Simulation summary

Q: What does LAK on r2SCAN geometries give for an O atom (bonded to 1 In, 1 Ga and 1 Zn; 3.42 Å from the defect) at interstitial H (charge +1; as a hydroxyl; nearest metals Zn at 2.4 Å, Ga at 2.7 Å, Zn at 2.8 Å, Ga at 2.8 Å and Zn at 2.9 Å) in low-density amorphous InGaZnO$_{4}$ (5.53 g/cm³) (remark: such values missed their lab check; a learned potential made the glass; the sign means little, as η is near 1)?
A: The NQCC C_Q for ¹⁷O is 4.44 MHz.

Task: estimate the r2SCAN with semicore states result for an O atom (bonded to 3 Ga at 1.86 to 1.99 Å) in non-crystalline In-Ga oxide of metal composition In:Ga = 1:5 (defect-free, quenched sample 3) (remark: such values missed their lab check; a learned potential made the glass).
Answer: NQCC C_Q for ¹⁷O 5.38 MHz

Q: What does r²SCAN give for an O atom (bonded to 3 In and 1 Zn; 3.76 Å from the defect) at an O vacancy with one H 3.4 Å away (charge -1; as H on metal; the missing O was bonded to 3 In and 1 Zn; the metals nearest to the vacant site are Zn at 1.6 Å, In at 1.9 Å, In at 1.9 Å, In at 2.8 Å and In at 3.4 Å) in non-crystalline In-Zn oxide of metal composition In:Zn = 1:1 (remark: such values missed their lab check; a learned potential made the glass; it may ionize in a larger cell; metals trap two of the electrons, and in HSE06 such forms are almost never as stable as charge +1)?
A: The NQCC C_Q for ¹⁷O is -1.78 MHz and the quadrupolar asymmetry parameter η$_{Q}$ is 0.42.

Q: What does r²SCAN give for an O atom (bonded to 4 In; 3.71 Å from the defect) at an O vacancy (charge +2; the missing O was bonded to 2 In and 1 Ga; nearest metals Ga at 1.9 Å, In at 2.5 Å, In at 2.8 Å, In at 3.2 Å and In at 3.6 Å) in non-crystalline In-Ga oxide of metal composition In:Ga = 2:1 (remark: such values missed their lab check; a learned potential made the glass; includes a lasting rearrangement of the glass)?
A: The NQCC C_Q for ¹⁷O is 2.32 MHz and the quadrupolar asymmetry parameter η$_{Q}$ is 0.50.